rev-vdW-DF2 run on amorphous SiO2 with 4.1 OH per nm², band of the Si-O stretch of OH bonded to Si (mixed with the bend of OH bonded to Si; the 3rd highest in wavenumber of 3 such; one mode per cell) at the reacting site after the step O-H* + O-Ru(C5H5)* → (O)2Ru* + CpH (earlier: RuCp2 binds at O-H and loses Cp as CpH), 1.5 nm² cell (remark: not checked against measurements; one small patch, and a learned potential made the glass; the product may have lower forms) finished: infrared intensity per cell for polarization perpendicular to the surface = 3.6 km/mol